Simulation summary

Within HSE06+D3(BJ), S on O's site near the interface of amorphous HfO2 on monolayer WS2 (3.0 Å into the amorphous HfO2 from interface 1, at a site bonded to 3 Hf) (remark: one site in one model) is found to have a net spin moment (charge state 0) of 0.00 μB, a length of the S atom's shortest bond, to Hf (charge state 0) of 2.406 Å and an intrinsic atomic orbital (IAO) charge of the S atom (charge state 0) of -0.44 e. The etch step *RuO2Cl + *Cl → RuO2Cl2(g) (the Ru is an adatom, and takes Cl from the terrace) on Ru(10-10) bearing 1.1 terrace Cl per nm² (periodic surface cell, 0.92 nm² in area) was studied in rev-vdW-DF2//r2SCAN+rVV10 (remark: not checked against measurements; its electronic state is in doubt; r2SCAN+rVV10's magnetism here may be an artefact), where its reaction energy (to the separated products) equals 7.67 eV, its reaction energy (to the adsorbed products, before desorption) equals 0.40 eV, its desorption energy of the gaseous product equals 7.27 eV, its reaction energy (to the adsorbed product in its lowest form found) equals 0.33 eV and its desorption energy of the gaseous product (from its lowest adsorbed form found) equals 7.34 eV. a free-standing (101) film of 6 cation layers cut from tetragonal (P42/nmc) Hf0.5Zr0.5O2 (indexed on a 3.6 × 3.6 × 5.2 Å cell, Hf and Zr in alternate planes, with 2 H2O taken up on each face, doped with 2 Y for Hf and 1 O vacancy per 45 Å² cell, dopants in the outermost cation layer at the face with the higher vacuum level before doping) was studied in PBEsol on r2SCAN+rVV10 geometries (remark: the same calculation in r2SCAN+rVV10 missed its lab check), where its segregation energy from the film's middle (negative if favorable) equals -0.280 eV per Y. Within r2SCAN+rVV10, the reaction O-H* + ZnEt2 → O-ZnEt* + C2H6 (first ligand exchange) on GaN(0001), with OH on three in four of the top Ga atoms and H2O on the rest (slab model with a 1.05 nm² lateral cell) (remark: not checked against measurements; other bonds change too; the polar slab has an unscreened field) is found to have a reaction energy (from the separated reactants to the separated products) of -2.45 eV, a reaction energy (from the separated reactants to the adsorbed products, before desorption) of -2.69 eV and a desorption energy of the gaseous product of 0.24 eV. Within HSE06, Te at the As position in zinc-blende aluminium arsenide (F-43m) (lowest-energy structure taken separately for each charge) (remark: not checked against measurements) is found to have an isotropic principal value of the elastic dipole (positive if it expands the crystal) (charge +1, Fermi level at the valence band top) of 5.3 eV. The etch step (*C)3CH + NF2(g) → (*C)3C• + NHF2(g) (NF2• taking H) on H-saturated diamond(111) with every topmost C atom capped by one H (simulation box with 0.88 nm² in-plane area) was studied in rev-vdW-DF2//r2SCAN+rVV10 (remark: r2SCAN+rVV10 missed its lab check on barriers; semilocal DFT tends to lower or remove radicals' barriers), where its transition-state energy (relative to the separated reactants) equals 0.67 eV and its reverse barrier (from the adsorbed products) equals 0.00 eV. A Ga atom (bonded to 5 O; 3.75 Å from the defect) at an O vacancy with one H 2.2 Å away (charge -1; as H on metal; the missing O was bonded to 2 Ga and 1 Zn; the metals nearest to the vacant site are Ga at 1.6 Å, Ga at 1.6 Å, Zn at 2.1 Å, Ga at 3.2 Å and Zn at 3.4 Å) in amorphous InGaZnO4 (cooled at 3 K/ps) was studied in HSE06 on r2SCAN geometries (remark: such values missed their lab check; a learned potential made the glass; metals trap two of the electrons, and in HSE06 such forms are almost never as stable as charge +1; the sign means little, as η is near 1), where its quadrupole coupling C_Q of ⁷¹Ga equals 11.1 MHz. Within rev-vdW-DF2//r2SCAN+rVV10, the ligand transfer F* + NbCl5 → Cl* + NbFCl4, which hands Cl to the added Zr atom (originally bonded to 6 F) on β-ZrF4(100) with one added ZrF4 unit (1.54 nm² cell) (remark: not checked against measurements) is found to have an adsorption energy before reaction (negative if bound) of -0.68 eV, a reaction energy (from the separated reactants to the separated products) of 0.07 eV, a reaction energy (from the separated reactants to the adsorbed products, before desorption) of -0.82 eV and a desorption energy of the gaseous product of 0.90 eV. Within r2SCAN ΔSCF on HSE06 geometries, an O atom (bonded to 1 Si at 1.58 Å and 1 Ga at 1.80 Å with an angle of 124°; 3.1 Å from the defect's centre; 1.4 Å into the amorphous SiO2 from the interface at the N face (000-1) of Al0.25Ga0.75N) at an N dangling bond (backed by two Ga and one Al) with O in place of the N (charge 0; 1.1 Å into the Al0.25Ga0.75N from the interface at the N face (000-1) of Al0.25Ga0.75N) in a stack of Al0.25Ga0.75N/SiO2 heterostructure formed on the polar surfaces of Al0.25Ga0.75N (remark: atoms' shifts narrowly missed their lab check; one small model of the interface) is found to have a core-level O 1s binding-energy shift (relative to the mean line inside the amorphous SiO2 without the defect) of -0.89 eV. Within r2SCAN, Sc substituting for Al at the coincidence interface of Al3Sc(111) with N-terminated wurtzite AlN(000-1) (one antisite atom per 1.16 nm², matched at 4:13 surface cells, rotated by 13.9°, AlN strained by 3.2% and 3.2%) (remark: this method missed its lab check; an idealized interface, with no sites tried inside the AlN; the conductor would break within itself first; the fracture surfaces are metastable) is found to have a Rice-Wang change in the work of separation per antisite atom (negative if embrittling) (antisite atom on the Al3Sc fracture surface) of 0.35 eV and a change in the work of separation per area (antisite atom on the Al3Sc fracture surface) of 0.05 J/m². Within BEEF-vdW on rev-vdW-DF2 geometries, an ordered monolayer of the phosphonic acid C8H19O3P (R-PO(OH)2 → RPO3* + H2, R = octyl) on Ta(110) (clean surface) (remark: not checked against measurements; a small difference, which magnifies errors) is found to have a reaction energy per added molecule (on going from 3.72 to 4.35 per nm², negative if favourable) of -3.7 eV and a reaction energy per added molecule (on going from 4.35 to 5.21 per nm², negative if favourable) of -0.6 eV. Within LAK on r2SCAN geometries, a Zn atom (bonded to 4 O at 1.94 to 2.06 Å) in amorphous Ga-Zn-O with Ga:Zn = 1:1 (melt-quench model no. 6, without defects) (remark: such values missed their lab check; a learned potential made the glass) is found to have a quadrupole coupling C_Q of ⁶⁷Zn of -14.2 MHz. Within r2SCAN, a Zn atom (bonded to 4 O; 3.03 Å from the defect) at an O vacancy holding one H (charge -1; as H on metal; the missing O was bonded to 2 In and 2 Zn; nearest metals Zn at 1.8 Å, In at 1.9 Å, In at 1.9 Å, Zn at 2.5 Å and Zn at 3.1 Å) in amorphous In-Ga-Zn oxide (In:Ga:Zn = 5:1:6) (remark: such values missed their lab check; a learned potential made the glass; the structure isn't a minimum in HSE06; metals trap two of the electrons, and in HSE06 such forms are almost never as stable as charge +1) is found to have a quadrupole coupling C_Q of ⁶⁷Zn of -20.4 MHz and a field-gradient asymmetry η of 0.84. Within DD-PBE0 on HSE06 geometries, Ti at the In position complexed with Mg at the In position in bixbyite indium sesquioxide (Ia-3) (charge +1, spin 1/2, on the In site with 6 O at a mean 2.18 Å and the In site with 6 O at a mean 2.19 Å, about C1 symmetry, nucleus: Mg with 6 O at 2.07 to 2.48 Å, part of the defect, 2.48 Å from the atom with the most spin) (remark: a lower, rearranged state exists) is found to have a quadrupole coupling eQVzz/h of ²⁵Mg of 7.57 MHz and a net spin on the atom (in its Voronoi cell) of -0.002 electrons. Mo on Al's site in α-Al2O3 (R-3c) (charge 0, spin 3/2, about C3 symmetry, nucleus: Al with 6 O at 1.84 to 1.97 Å, 2.84 Å from the atom with the most spin, mean of 3 alike) was studied in PBEsol on HSE06 geometries, where its quadrupole coupling eQVzz/h of ²⁷Al equals -1.83 MHz and its net spin on the atom (in its Voronoi cell) equals 0.007 electrons. Within DLPNO-CCSD(T)/CBS//B3LYP-D4 plus ωB97M-V/SMD solvation, Al silicate Al-O scission by HF with H3O⁺ (aqueous, cluster model Al(OH)2(H2O)-OSi(OH)3) (microsolvated by 3 additional H2O, c(preassociated etchant) = 1 mol/L, entering ligand first adds to the metal center) (remark: this method missed its lab check; includes the metal's uptake of water; the metal may hold too few waters; forms with a further bridge, which can be much lower, were left out) is found to have a Gibbs energy of the product complex relative to the separated reactants (25 °C) of -78.4 kJ/mol. Within CCSD(T)//ωB97X-D3(BJ), the gas-phase dissociative electron attachment e⁻ + BCl2(OtBu) → BCl2⁻ + OtBu (remark: not checked against measurements) is found to have a thermochemical threshold energy at 0 K of 4.45 eV. A C atom (in C4H12NO3Si; bonded to 3 H and C; one of 3 alike) of the adsorbed product of the step O-SiH2(NHtBu)* + O3 → O-SiH(NHtBu)(OOOH)* (earlier: SiH2(NHtBu)2 binds at O-H and loses NHtBu as tBuNH2) on (101) surface of α-cristobalite SiO2 with a single-silanol density of 4.9 nm⁻² (at a coverage of 0.61/nm²) was studied in r2SCAN on r2SCAN+rVV10 geometries (remark: the product may have lower forms), where its Bader charge of C (ground state) equals 0.01 e, its Bader charge of C (with the core hole, counting its charge) equals -1.11 e, its adsorbate's gain of Bader electrons with the core hole (which overstates the charge transfer) equals 0.08 and its range of the initial-state C 1s shifts over the like atoms (highest less lowest) equals 0.05 eV. Nb(110) at zero adsorbate coverage (periodic surface cell, 0.92 nm² in area) was studied in rev-vdW-DF2//r2SCAN+rVV10, where its work function equals 4.72 eV. Within HSE06 ΔSCF, an O atom (bonded to 3 Al at 1.74 to 1.89 Å; 2.5 Å from the defect's centre; 5.1 Å into the amorphous Al2O3 from the interface) at an O vacancy (charge 0; 5.2 Å into the amorphous Al2O3 from the interface) in a stack of amorphous Al2O3 on an amorphous InGa3Zn2O8 substrate (remark: atoms' shifts narrowly missed their lab check; one small model of the interface) is found to have a core-level O 1s binding-energy shift (relative to the mean line inside the amorphous Al2O3 without the defect) of -0.75 eV. Within r2SCAN on HSE06 geometries, Ta at the Zr position complexed with Sc at the Zr position in baddeleyite (zirconium oxide) (charge -1, spin 1/2, about C1 symmetry, nucleus: Zr with 7 O at 2.06 to 2.26 Å, 3.47 Å from the atom with the most spin) (remark: hardly checked against measurements for such a metal; the isotropic part is numerically unsure by about 3 MHz; the isotropic part lacks core polarization; in a test radical the isotropic part was over 25% off the all-electron value) is found to have an isotropic ⁹¹Zr hyperfine coupling a of -4.56 MHz. Within HSE06, Ti at the Hf position complexed with Ca at the Hf position in baddeleyite-type hafnium dioxide (charge -1, spin 1/2, about C1 symmetry, nucleus: Ti with 6 O at 1.84 to 2.16 Å, part of the defect, 2.78 Å from the atom with the most spin) (remark: not checked against measurements; this charge is never the stable one) is found to have a quadrupole coupling eQVzz/h of ⁴⁷Ti of -19.9 MHz and a field-gradient asymmetry η of 0.55. The band of the antisymmetric C-H stretch of CH3 bonded to Si (2 modes per cell) at the reacting site after the step SiH3CH3(g) → SiH2CH3* + H* (at neighbouring atoms of two dimers in one row (bare Si and bare Ge)) on bare silicon (001) surface with a 2×1 reconstruction (computational cell 2.4 nm² in area) was studied in r2SCAN+rVV10 (remark: not checked against measurements; the product may have lower forms), where its infrared intensity (per cell, field normal to the surface) equals 1.0 km/mol. Within r2SCAN, a Zn atom (bonded to 4 O; 2.36 Å from the defect) at an O vacancy holding one H (charge -1; as H on metal; the missing O was bonded to 1 In and 2 Zn; nearest metals Zn at 1.6 Å, Zn at 1.8 Å, In at 1.8 Å, In at 2.8 Å and Zn at 2.8 Å) in amorphous phase of In-Ga-Zn-O with 1:1:4 cation stoichiometry (remark: such values missed their lab check; a learned potential made the glass; metals trap two of the electrons, and in HSE06 such forms are almost never as stable as charge +1) is found to have a quadrupole coupling C_Q of ⁶⁷Zn of -31.0 MHz and a field-gradient asymmetry η of 0.68. Within rev-vdW-DF2, a single Au adatom on bare rutile TiO2(110) (remark: the same calculation in r2SCAN+rVV10 missed its lab check on metal adatoms; depends on the slab's thickness) is found to have an adsorption energy from the free atom (negative if bound) of -0.759 eV. the second transition state for Si–O bond cleavage in Si(OH)3-OSiH3 (SiO2 cluster model) by H3PO4 in aqueous solution (1 further explicit water, etchant at 1 mol/L, associative path; at this point: H transfer) was studied in ωB97M-V/SMD//B3LYP-D4, where its Si-O Wiberg bond order (bond to the leaving group) equals 0.46, its intrinsic atomic orbital charge on the central Si equals 1.87 e and its intrinsic atomic orbital charge on the leaving O equals -0.93 e. ZnSe (F-43m) with As on 6.25% of the Se sites (1.4×10²¹ cm⁻³) (periodic array of neutral dopants, at the undoped r2SCAN lattice, no spin-orbit coupling) was studied in r2SCAN (remark: not checked against measurements), where its shift of the valence band edge on doping (aligned at the host's cores) equals 0.284 eV, its spectral weight kept by the valence band edge equals 81 %, its share of the valence band edge on As equals 15 %, its shift of the conduction band edge on doping (aligned at the host's cores) equals 0.145 eV, its spectral weight kept by the conduction band edge equals 99 % and its share of the conduction band edge on As equals 2.9 %. One N2 molecule in glassy Nb2O5 (energetically preferred site in one glass model, centered 2.4 Å from the nearest atom of the unperturbed network, closest approach N–O at 2.61 Å) was studied in r2SCAN+rVV10 (remark: not checked against measurements; a learned potential made the glass), where its solution energy (from the free gas, negative if bound) equals -0.04 eV and its zero-point correction to the solution energy equals 0.06 eV. Within HSE06-D3(BJ)//r2SCAN+rVV10, the etch step *GaF2 + *O + HF(g) + H2O(g) → *GaF2-F + *O-H + H2O(g) (HF splitting its H-F bond over GaF2 and O, with H2O as the proton's relay) on fluorinated β-Ga2O3(010) with 2.9 terminal and 8.7 bridging F per nm² (at a site with one Ga that starts bonded to F at 1.75, F at 1.99, O at 1.87, O at 1.87 and O at 2.05 Å, 1.37 nm² cell) (remark: the surface is metastable, as it has a lower form) is found to have a lowest unoccupied level of the slab (after the step, with any gaseous product gone, relative to vacuum) of -5.43 eV. An O atom (bonded to 2 In and 2 Zn; 2.68 Å from the defect) at an O vacancy (charge +2; the missing O was bonded to 2 In and 2 Zn; nearest metals In at 2.4 Å, In at 2.4 Å, Zn at 2.6 Å, Zn at 3.4 Å and Zn at 3.5 Å) in amorphous In-Ga-Zn oxide (In:Ga:Zn = 2:1:3) was studied in HSE06 on r2SCAN geometries (remark: such values missed their lab check; a learned potential made the glass), where its quadrupole coupling C_Q of ¹⁷O equals -1.68 MHz. Vanadium at the Al position in luzonite AlAs4Ga3 (P-43m) (alloy with ordered site occupancies) was studied in HSE06 (remark: this method missed its lab check), where its highest stable charge equals 0.00 e and its lowest stable charge equals -1 e. Within r2SCAN, substitutional Li in aluminium (Fm-3m) is found to have a magnetic moment of Li of 0 μB, a relaxation volume of -0.2 Å³ and a shortest Li-Al distance of 2.82 Å.